At the DFT-LDA level, Ge2C3Si3 in #156 (remark: doubtful: it includes the strain energy of another functional's geometry) shows a mixing enthalpy with respect to P3m1 Ge5Si3 and P3m1 C5Si3 of 77.64 meV atom⁻¹.